Q: What does optB88-vdW//rev-vdW-DF2 give for the reaction Ir(C2H4)(acac)* → Ir(acac)* + C2H4* on Ir(111) (acac: acetylacetonate) (remark: the same calculation in rev-vdW-DF2 missed its lab check; the barrier may be too low, as DFT didn't follow the whole path)?
A: The E_a from the adsorbed reactant is 0.79 eV.

Task: estimate the r2SCAN-D4//ωB97X-D3(BJ) result for the ionizing collision of an electron with a free PbBr molecule yielding Pb + Br⁺ + 2e (remark: not checked against measurements; an atom's spin-orbit lowering may be too small).
Answer: thermochemical onset at 0 K 14.75 eV

Q: What does transition-state theory on optB88-vdW//r2SCAN+rVV10 give for Mo(C6H6)2 adsorbed on a full inhibitor layer of (dimethylamino)trimethylsilane (bound by SiMe3(NMe2) + H* → SiC3H9* + C2H7N; 2.7 per nm²) on amorphous Al2O3 surface with an OH density of 7.2 nm⁻² (lateral cell area: 1.11 nm²) (remark: not checked against measurements; a structure isn't fully relaxed; one patch of a glass that a learned potential made; the slab has a lower form; with estimated vibrations)?
A: The Arrhenius activation energy for molecular desorption (250 °C) is 0.71 eV, the log10 of the molecular desorption rate constant in s⁻¹ at 150 °C is 7.9, the log10 of the molecular desorption rate constant in s⁻¹ at 250 °C is 9.6 and the log10 of the molecular desorption rate constant in s⁻¹ at 350 °C is 10.7.

Task: estimate the RPBE//r2SCAN+rVV10 result for the reaction In(OCH3)* + 2 F* → In vacancy + InF2(OCH3)(g) at a top In atom (originally bonded to 6 F) on (01-12) InF3 (lateral cell area of 1.17 nm²) (remark: not checked against measurements).
Answer: desorption energy (E_des) of the etch product 3.31 eV

Task: estimate the CCSD(T)//ωB97X-D3(BJ) result for gaseous CHCl (name: chloromethylene) (remark: not checked against measurements).
Answer: E(neutral) − E(anion) at the anion's equilibrium geometry 1.46 eV

Q: What does LDA give for a 5-layer stack of MoS2 in AbA CaC AbA BcB CaC stacking (site order: bottom to top, uppercase = anion) (remark: not checked against measurements)?
A: The in-plane lattice parameter a constrained to the monolayer value is 3.120 Å, the dipole potential step (upper vacuum relative to lower vacuum) is -165.0 mV and the perpendicular 2D polarization P_⊥ (positive from bottom to top) is -1.461 pC/m.

Task: estimate the rev-vdW-DF2 result for CH3NH2* on Si-terminated t-MoSi2(112) (remark: this method missed its lab check on binding energies).
Answer: harmonic-oscillator adsorption free energy at 10 Pa, 200 °C 0.01 eV, harmonic-oscillator adsorption free energy at 10 Pa, 300 °C 0.25 eV and harmonic-oscillator adsorption free energy at 10 Pa, 400 °C 0.49 eV

Task: estimate the r²SCAN result for the Σ7 (41-50) twin boundary in WC-type MoP (remark: not checked against measurements).
Answer: W_sep 3.85 J/m2

Q: What does rev-vdW-DF2//r2SCAN+rVV10 give for the reaction EtOH → OEt* + H* (by O-H scission, with the H going to the surface's N; EtOH = ethanol) on clean TiN (100) facet (lateral cell area: 1.16 nm²) (remark: r2SCAN+rVV10 missed its lab check on barriers)?
A: The activation barrier relative to the adsorbed state is 0.37 eV and the saddle-point energy relative to the isolated reactants is -0.40 eV.

Task: estimate the r2SCAN + transition-state theory with r2SCAN vibrations result for a Ru self-interstitial (Ru_i) in orthorhombic Ru2Si in Pnma (remark: this method missed its lab check on diffusion in compounds; its lowest form is Ru on Si's site plus Si interstitial).
Answer: base-10 logarithm of the c-axis defect diffusivity in cm²/s at 300 °C -10.7

Q: What does ωB97M-V//r2SCAN+rVV10 give for F2 adsorbed on bare Si(100), with buckled dimers (p(2×2)) (coverage 0.85 per nm², reacted: split into 2 × F (on Si), 1 F-F bond opened) (remark: the same calculation in r2SCAN+rVV10 missed its lab check)?
A: The reactive adsorption energy E_ads vs. gas-phase adsorbate (more negative = stronger binding) is -9.85 eV.

Task: estimate the PBEsol ΔSCF on r2SCAN+rVV10 geometries result for a surface Ru atom (bonded to 9 Ru, and to S of the adsorbate; level with the adsorbate-free surface's top heavy atom; one of 2 alike) beside intact adsorbed SF4 on adsorbate-free Ru(0001) (at a coverage of 0.99/nm²) (remark: its lab check passed, but had no case like this; at best metastable, as a reacted form is lower).
Answer: Ru 3d5/2 BE (vs. E_F, one-point calibration to experiment) 279.64 eV and Ru 3d5/2 binding energy shift relative to the substrate peak -0.36 eV

Task: estimate the PBEsol result for the Σ5 (310)[001] symmetric tilt grain boundary in rock-salt TiC (remark: not checked against measurements).
Answer: W_sep 2.67 J/m2

Task: estimate the r2SCAN-D4/SMD//B3LYP-D4 result for the aqueous cleavage of the Si-C bond of Si(OH)3-CH=CH2 (a cluster model of a low-k film, as made or after a plasma) by F⁻ (3 additional explicit water molecules, 1 M etchant, associative mechanism) (remark: this method missed its lab check).
Answer: ΔG of the reactant complex vs. separated reactants (25 °C) 8.6 kJ/mol, G(TS1) − G(separated reactants) for Si–F formation at 25 °C 49.8 kJ/mol, free energy of the adduct intermediate relative to the isolated reactants at 25 °C 37.3 kJ/mol, G_rel of TS2 (Si–C scission + 2 H transfers, 25 °C, zero at isolated reactants) 122.9 kJ/mol and ΔG of the product complex vs. separated reactants (25 °C) -72.7 kJ/mol

Q: What does B2GP-PLYP-D3(BJ)//ωB97X-D3(BJ) give for the gas-phase dissociation La(NH2)3 → La(NH2)2 + NH2 (remark: not checked against measurements)?
A: The bond strength (BDE, 0 K) is 3.98 eV.

Task: estimate the r2SCAN+rVV10 result for an otherwise bare anatase TiO2(101) slab carrying 5.2 adsorbed HBr per nm² (lateral cell area of 1.16 nm²).
Answer: Q_Bader (mean, before modification) of surface Ti that ends up bonded to 1 added Br 2.30 e, ⟨q_Bader⟩ after modification, surface Ti coordinated by 1 added Br 2.30 e, d_bb(Ti–O), mean over intact back bonds, before modification, surface Ti bonded to 1 added Br 1.912 Å and mean Ti–O back-bond length after modification, intact back bonds of surface Ti bonded to 1 added Br 1.961 Å

Task: estimate the harmonic free energies on r2SCAN+rVV10//rev-vdW-DF2 result for atomic Br adlayer on Si-terminated Mo5Si3(110) (simulation cell of 1.01 nm² in the surface plane) (remark: not checked against measurements; rough, and ignores reactions).
Answer: coverage in equilibrium with 10 Pa of Br2 at 200 °C 8.0 per nm², coverage in equilibrium with 10 Pa of Br2 at 300 °C 7.0 per nm² and coverage in equilibrium with 10 Pa of Br2 at 400 °C 7.0 per nm²

Q: What does HSE06-D3(BJ)//r2SCAN+rVV10 give for the reaction Be (adatom) + Ga (top layer) → Be (top layer) + Ga (adatom) (an adatom's exchange into the top layer) on unpassivated clean GaSb(110) surface (1.58 nm² slab cell) (remark: not checked against measurements)?
A: The ΔE_rxn is -0.69 eV.

Q: What does rev-vdW-DF2 give for In in place of one Si atom 2.5 Å below the Si-terminated tetragonal WSi2(112) surface (remark: metastable, as a structure with a displaced host atom lies over 1 eV lower)?
A: The height of the indium atom over the uppermost atoms of the pristine surface is -2.43 Å, the displacement Δr of In from its nominal lattice site is 0.11 Å, the distance between In and the closest Si atom is 2.64 Å, the distance between In and the closest W atom is 2.71 Å, the In Bader charge is 0.23 e and the maximum host-atom displacement is 0.54 Å.

Task: estimate the ωB97M-V//ωB97X-D3(BJ) result for TiBr⁻ formation by electron attachment to gas-phase TiClBr with loss of a neutral chlorine atom (remark: not checked against measurements).
Answer: thermochemical onset at 0 K 3.78 eV

Q: What does PBE0-D3(BJ)//ωB97X-D3(BJ) give for the gas-phase insertion Al(CH3)2Cl + SiH2 → Al(SiH2Cl)(CH3)2?
A: The reaction enthalpy ΔH_r (298 K) is -165.2 kJ/mol.

Task: estimate the r2SCAN-D4//ωB97X-D3(BJ) result for the gas-phase reaction CoCp(CO)2 + Si(NH2)4 → Co(NHSi(NH2)3)(CO)2 + CpH (second reactant: a molecular model of an amino group; surface modeled: silicon nitride) (remark: not checked against measurements; the saddle lies below the separated products; another of the model's groups binds in the highest saddle, which may lie too low).
Answer: Δ‡H at 298 K (singlet PES, referenced to separated reactants) 120.5 kJ/mol

Task: estimate the HSE06 on r2SCAN geometries result for an O atom (bonded to 3 In and 1 Zn; 2.57 Å from the defect) at interstitial H (charge -1; as H on metal; nearest metals In at 1.9 Å, In at 1.9 Å, In at 2.1 Å, In at 3.0 Å and In at 3.2 Å) in a-In-Zn-O (cation ratio In:Zn = 5:1) (remark: such values missed their lab check; a learned potential made the glass; usually not the lowest form at this charge).
Answer: electric quadrupole coupling constant C_Q of the O-17 nucleus -1.88 MHz

Task: estimate the LAK on r2SCAN geometries result for an O atom (bonded to 1 In and 3 Zn; 2.70 Å from the defect) at an O vacancy holding one H (charge +1; as H on metal; the missing O was bonded to 2 In, 1 Ga and 1 Zn; nearest metals Ga at 1.8 Å, In at 2.2 Å, In at 2.3 Å, Zn at 2.4 Å and In at 3.6 Å) in amorphous InGaZnO4 quenched at 270 K/ps (remark: such values missed their lab check; a learned potential made the glass).
Answer: electric quadrupole coupling constant C_Q of the O-17 nucleus 2.93 MHz

Q: What does transition-state theory with Eckart tunneling on PW6B95-D3(BJ)//ωB97X-D3(BJ) give for the formation of MoO(SiH3O)(SiH3)Cl2 from MoO2Cl2 and Si2H6 via gas-phase addition (remark: not checked against measurements; may be far slower at low pressure)?
A: The log₁₀[k_∞(100 °C)/(cm³ molec⁻¹ s⁻¹)] is -31.2, the log₁₀[k_∞(200 °C)/(cm³ molec⁻¹ s⁻¹)] is -27.8, the log₁₀[k_∞(300 °C)/(cm³ molec⁻¹ s⁻¹)] is -25.5 and the log₁₀[k_∞(400 °C)/(cm³ molec⁻¹ s⁻¹)] is -23.9.

Q: What does ωB97M-V//ωB97X-D3(BJ) give for the gas-phase dissociation Ta(NtBu)(NEtMe)3⁺ → Ta(NtBu)(NEtMe)2 + NEtMe⁺ (rearranged) (remark: not checked against measurements)?
A: The reaction energy for dissociation at 0 K is 2.23 eV.

Q: What does r2SCAN+rVV10 give for rutile TiO2 with 2 N for O and 1 O vacancy in 16 formula units (lowest arrangement found, stress-free, space group Cm) (remark: not checked against measurements)?
A: The normalized projection of the VBM onto O atoms is 0.70, the normalized projection of the VBM onto N atoms is 0.21, the normalized projection of the VBM onto Ti atoms is 0.09, the Ti weight at the conduction band minimum (CBM) is 0.95 and the O weight at the conduction band minimum (CBM) is 0.05.

Task: estimate the r²SCAN result for Ge-doped Σ5 (001) twist grain boundary in bcc Mo (energetically preferred site, 0.99 nm² of boundary area per solute atom).
Answer: solute-to-nearest-Mo distance for the Ge solute 2.55 Å, atoms-in-molecules (AIM) charge of the Ge solute atom -0.66 e and Voronoi polyhedral volume of the Ge solute atom 15.6 Å³

Q: What does PBEsol ΔSCF on HSE06 geometries give for an O atom (bonded to 1 Si at 1.64 Å and 2 Hf at 2.16 to 2.17 Å; 0.1 Å into the amorphous SiO2 from the interface) in a stack of orthorhombic HfO2(100) on amorphous SiO2 (remark: atoms' shifts narrowly missed their lab check; one small model of the interface; includes this model's interface dipole)?
A: The O 1s core-electron binding-energy shift ΔE_b against the site-averaged value inside orthorhombic HfO2 is 0.46 eV, the initial-state part of the O 1s shift (relative to the mean line inside the orthorhombic HfO2) is -0.21 eV and the final-state (screening) part of the O 1s shift (relative to the mean line inside the orthorhombic HfO2) is 0.67 eV.

Q: What does DLPNO-CCSD(T)/CBS//B3LYP-D4 plus ωB97M-V/SMD solvation give for Si–Si bond breaking by F⁻ attack on Si(OH)2F-SiH3 in water (cluster model for Si) (3 additional explicit water molecules, 1 M etchant, associative mechanism) (remark: this method missed its lab check; in ωB97M-V/SMD it lies below a neighboring minimum, so is no barrier from that side)?
A: The ΔG(TS3, H transfer) vs. separated reactants at 25 °C is 32.9 kJ/mol.

Task: estimate the rev-vdW-DF2 result for the reaction TaNCl2* → TaNCl* + Cl* on N-terminated ε-TaN(10-11) (remark: this method missed its lab check; no saddle, as the path falls straight to the products).
Answer: maximum energy along the proposed reaction path, relative to the adsorbed reactant 0.35 eV

Task: estimate the PBEsol + Boltzmann transport with a constant mean free path result for L12 Rh3V (after r2SCAN structural relaxation) (remark: the same calculation in r2SCAN missed its lab check).
Answer: ordinary R_H at 295 K (low-field limit, negative if electron-like) 0.846 ×10⁻¹⁰ m³/C